ilmenite sodium antimonate in No. 148 by DFT-HSE06 → calculated band gap 4.75 eV [measured: band gap 3.6 eV (ilmenite)]
monoclinic Cs₂Hf₄O₉ in No. 11 by r²SCANh → calculated band gap 5.32 eV
monoclinic WNi₃P₂ in No. 11 by DFT-r2SCAN → calculated band gap 0.00 eV
orthorhombic SrAuOBr in No. 63 by DFT-PBE → calculated band gap 2.29 eV
orthorhombic PrLuO₃ in No. 62 by GW (G0W0 from r²SCAN) (remark: 4f levels left out) → calculated band gap 6.74 eV
monoclinic NaMnHO in No. 9 by DFT-r2SCAN → calculated band gap 1.53 eV
triclinic MgFeF₆ in No. 2 by r²SCANh → calculated band gap 1.72 eV
monoclinic LuBiSe₃ in No. 11 by r²SCAN+rVV10 → calculated band gap 1.85 eV
hexagonal Na₃Cu₇S₇ in No. 187 by DFT-r2SCAN → calculated band gap 0.00 eV
Sr2YS3 in Immm by r²SCAN+rVV10 → calculated band gap 0.00 eV
orthorhombic TaCoGe in No. 62 by DFT-r2SCAN → calculated band gap 0.00 eV
monoclinic YCd₄O(BO₃)₃ in No. 8 by DFT-HSE06 → calculated band gap 3.75 eV
triclinic Ag₂VF₈ in No. 2 by r²SCAN+U → calculated band gap 0.00 eV
orthorhombic KTaS₃ in No. 36 by DFT-HSE06 → calculated band gap 1.78 eV
triclinic iodine trichloride in No. 2 by DFT-HSE06 → calculated band gap 2.58 eV
rhombohedral lithium nitride in No. 160 by DFT-r2SCAN → calculated band gap 1.98 eV [measured: Li3N (P6/mmm): band gap 2.2 eV (300 K)]
orthorhombic aluminum selenide in No. 33 by HSE06 with spin-orbit coupling → calculated band gap 3.29 eV [measured: Al2Se3 (wurtzite, P63mc): band gap 3.1 eV (298 K)]
trigonal LaSiI in No. 164 by DFT-HSE06 → calculated band gap 0.00 eV
tetragonal SrCaRhH₅ in No. 129 by DFT-HSE06 → calculated band gap 1.22 eV
B2O3 in P212121 by DFT-r2SCAN → calculated band gap 6.39 eV [measured: B2O3 (amorphous): optical gap 7.2 eV]
orthorhombic ordered K₁.₂₅Na₀.₇₅O in No. 38 by DFT-HSE06 → calculated band gap 3.00 eV
rhombohedral LaAlF₆ in No. 166 by DFT-HSE06 → calculated band gap 8.62 eV
monoclinic NaVO₂F₂ in No. 4 by DFT-HSE06 → calculated band gap 3.86 eV
tetragonal LiNdS₂ in No. 123 by DFT-HSE06 (remark: 4f levels left out) → calculated band gap 0.96 eV
monoclinic LiPb₂O₂Cl in No. 8 by r²SCAN+rVV10 → calculated band gap 2.37 eV
tetragonal Ca₃BN₃ in No. 123 by DFT-r2SCAN → calculated band gap 0.91 eV
monoclinic Tl₂FeSe₂ in No. 12 by r²SCAN+rVV10 → calculated band gap 0.49 eV
Mg5Rh3Sb in Fmm2 by DFT-r2SCAN → calculated band gap 0.00 eV
orthorhombic BaLaPS in No. 62 by r²SCAN+rVV10 → calculated band gap 1.14 eV
CdAlPS in Pmn21 by r²SCANh → calculated band gap 2.95 eV
rhombohedral Ag₄SnTeSe₂ in No. 166 by r²SCAN+rVV10 → calculated band gap 0.00 eV
Y2Te4O11 in C2/c by DD-r²SCANH with spin-orbit coupling → calculated band gap 5.49 eV